We ran DFT-r2SCAN on Fe4Co (Fmmm) and found that its energy of formation is -0.07 eV/atom.
We ran DFT-r2SCAN on Ag5Au5Zn2 (C2/m) and found that its energy of formation is -0.10 eV/atom.
We ran DFT-r2SCAN on CoScAs2 (P4/nmm) and found that its energy of formation is -0.77 eV/atom.
When ScLuRb2S4 (P-3m1) is calculated with r2SCAN+rVV10, the energy of formation is -2.07 eV/atom.
We ran DFT-r2SCAN on Rb2Mg3PaF12 (R-3m) and found that its energy of formation is -3.73 eV/atom.
When LaPb2TlSe4 (P2/m) is calculated with r2SCAN+rVV10, the energy of formation is -1.11 eV/atom.
When In3Tl2CsF12 (R-3m) is calculated with DFT-r2SCAN, the energy of formation is -2.67 eV/atom.
We ran DFT-r2SCAN on In4Ru2YCa (Amm2) and found that its energy of formation is -0.35 eV/atom.
When GaV4PN2 (P-6m2) is calculated with DFT-r2SCAN, the energy of formation is -0.93 eV/atom.
When ZnRh4La2P3 (P-4m2) is calculated with DFT-r2SCAN, the energy of formation is -1.12 eV/atom.
When Al2MnNb6 (P-62m) is calculated with DFT-r2SCAN, the energy of formation is -0.12 eV/atom.
When HfZrTi2As2 (I4mm) is calculated with DFT-r2SCAN, the energy of formation is -1.04 eV/atom.
When NpZnSr2S5 (Cmc2_1) is calculated with DFT-r2SCAN, the energy of formation is -1.93 eV/atom.
We ran DFT-r2SCAN on Ru4Zr5Mg (P4/mmm) and found that its energy of formation is -0.54 eV/atom.
When Ca3Au9Sb2 (Immm) is calculated with DFT-r2SCAN, the energy of formation is -0.49 eV/atom.
We ran DFT-r2SCAN on tantalum diantimonide (C2/m) and found that its energy of formation is -0.18 eV/atom.
When CdMg3Rb2F12 (R-3m) is calculated with DFT-r2SCAN, the energy of formation is -2.95 eV/atom.
We ran DFT-r2SCAN on Pd9ScLa2 (P4/mmm) and found that its energy of formation is -0.83 eV/atom.
We ran DFT-r2SCAN on PbZnS2O8 (R-3) and found that its energy of formation is -1.56 eV/atom.
When Ce3LiK4S8 (R-3m) is calculated with r2SCAN+rVV10, the energy of formation is -1.89 eV/atom.
When AlGaMgTe4 (I-4) is calculated with r2SCAN+rVV10, the energy of formation is -0.63 eV/atom.
When hexagonal CsMgPO4·6H2O is calculated with r2SCAN+rVV10, the energy of formation is -1.57 eV/atom.
We ran DFT-r2SCAN on SnCu6Ge (P-6m2) and found that its energy of formation is 0.04 eV/atom.
We ran DFT-r2SCAN on CrYOSe2 (C2/m) and found that its energy of formation is -2.09 eV/atom.